Calculated properties

compound & space group & case & theory & result \\
\hline
MgPtPd$_{4}$ & No. 65 & $\mathrm{B_{i}}^{×}$, 36 atoms per supercell & r²SCAN+D3(BJ)-ATM & DOS near E$_{F}$ (about ±0.4 eV) 0.780 states/eV per atom \\
Ta$_{4}$NbMo$_{3}$ & No. 47 & $\mathrm{V_{Ta}}^{×}$ (next to 6 Mo, 2 Nb and 6 Ta), 32 atoms per supercell & HSEsol & DOS near E$_{F}$ (about ±0.4 eV) 0.760 states/eV per atom \\
L12 Pt$_{3}$Ag & - & $\mathrm{Sc_{Pt}}$, site fraction 1/24 & GGA-PBEsol & DOS near E$_{F}$ (about ±0.4 eV) 0.828 states/eV per atom \\
Rh$_{3}$Pt$_{4}$Pd & No. 12 & - & r²SCAN+D3(BJ) & DOS near E$_{F}$ (about ±0.4 eV) 1.522 states/eV per atom \\
HfVS$_{2}$Se$_{2}$ & - & $\mathrm{Bi_{V}}$ in a sheet, site fraction 1/6 & GGA-PBEsol & DOS near E$_{F}$ (about ±0.4 eV) 0.432 states/eV per atom; spin polarization around the Fermi energy 62.01 %; net spin magnetic moment per cell 4.308 Bohr magnetons; maximum spin magnetic moment on a single atom 1.053 Bohr magnetons \\
CaYCu$_{2}$Ge$_{2}$ & No. 164 & $\mathrm{V_{Cu}}^{×}$, 24 atoms per supercell & r2SCAN meta-GGA & DOS near E$_{F}$ (about ±0.4 eV) 0.487 states/eV per atom \\
MoNiB$_{2}$ & No. 11 & - & r2SCAN meta-GGA & DOS near E$_{F}$ (about ±0.4 eV) 0.289 states/eV per atom \\
CeCr$_{2}$CSi$_{2}$ & No. 123 & $\mathrm{V_{Cr}}^{×}$, 24 atoms per supercell & GGA-PBEsol & DOS near E$_{F}$ (about ±0.4 eV) 1.052 states/eV per atom \\
Mg$_{2}$YAg & No. 216 & $\mathrm{V_{Ag}}^{×}$, 32 atoms per supercell & r²SCAN+SOC & DOS near E$_{F}$ (about ±0.4 eV) 0.547 states/eV per atom \\
Sr$_{2}$IrCu$_{3}$Ga$_{4}$ & No. 115 & $\mathrm{Xe_{i}}^{×}$, 30 atoms per supercell & r2SCAN meta-GGA & DOS near E$_{F}$ (about ±0.4 eV) 0.407 states/eV per atom \\
CaCuSn & No. 129 & $\mathrm{Mn_{Cu}}$, site fraction 1/8 & GGA-PBEsol & DOS near E$_{F}$ (about ±0.4 eV) 0.481 states/eV per atom; spin polarization around the Fermi energy 6.35 %; net spin magnetic moment per cell 3.123 Bohr magnetons; maximum spin magnetic moment on a single atom 3.357 Bohr magnetons \\
LaIrGe$_{2}$Si & No. 107 & $\mathrm{Ge_{Si}}^{×}$, 25 atoms per supercell & r2SCAN meta-GGA & DOS near E$_{F}$ (about ±0.4 eV) 0.301 states/eV per atom \\